Computed values

formula & space group & theory & remark & net magnetic moment [μB/atom] & experiment \\
\hline
chalcopyrite cadmium silicon arsenide & - & HSEsol & - & 0.00 & - \\
Ga$_3$Ir$_3$Ge$_4$ & Im$\bar{3}$m, #229 & r2SCAN meta-GGA & - & 0.00 & - \\
LuErH$_2$O$_2$ & P$\bar{4}$m2, #115 & r2SCAN meta-GGA & 4f moments left out & 0.00 & - \\
Ag2Ti2VO6(PO4) & P21 & r2SCAN+rVV10 & - & 0.00 & - \\
NbTi$_2$O$_6$ & C2/m, #12 & r2SCAN+U & - & 0.00 & - \\
Ag$_3$Rb$_{11}$O$_5$ & R3m, #160 & r2SCAN+rVV10 & - & 0.00 & - \\
Pd$_5$Te$_4$ & Pmm2, #25 & r2SCAN meta-GGA & - & 0.00 & - \\
Ta$_2$Th$_2$ON$_4$S$_2$ & I4/mmm, #139 & r2SCAN meta-GGA & - & 0.00 & - \\
Ti7B10N2 & P-6m2 & r2SCAN meta-GGA & - & 0.00 & - \\
Ti$_2$Be$_4$O$_7$ & Cmc2$_1$, #36 & r2SCAN meta-GGA & - & 0.15 & - \\
Hf$_2$Te & Pnma, #62 & r2SCAN meta-GGA & - & 0.00 & - \\
ThLaAs$_2$ & R$\bar{3}$m, #166 & r2SCAN+rVV10 & - & 0.00 & - \\
WTiO$_5$ & I4, #79 & r2SCAN+U & - & 0.00 & - \\
PtMnSb & F$\bar{4}$3m, #216 & r2SCAN meta-GGA & - & 1.39 & saturation moment per atom 1.3 μB (C1b, approximate value) \\
W$_2$ScC$_3$ & R$\bar{3}$m, #166 & r2SCAN meta-GGA & - & 0.00 & - \\
ThBi$_2$O$_4$Cl$_2$ & I4/mmm, #139 & HSE06 hybrid DFT & - & 0.00 & - \\
TaK$_3$SeS$_3$ & R3m, #160 & r2SCAN+rVV10 & - & 0.00 & - \\
Cs$_2$SnO$_3$ (cesium stannate) & Cmcm, #63 & r2SCAN meta-GGA & - & 0.00 & - \\
IrPS & P2$_1$3, #198 & r2SCAN meta-GGA & - & 0.00 & - \\
BaY2ReIrH12 & R3m & r2SCAN meta-GGA & - & 0.00 & - \\
V6IrSi & Pm-3 & r2SCAN meta-GGA & - & 0.00 & - \\
AlCo$_4$Fe$_5$ & Amm2, #38 & r2SCAN meta-GGA & - & 1.97 & - \\
MgLa$_2$O$_4$ & Pbam, #55 & r2SCAN meta-GGA & - & 0.00 & - \\
MgBiSiS$_4$ & P4/nnc, #126 & r2SCAN meta-GGA & - & 0.00 & - \\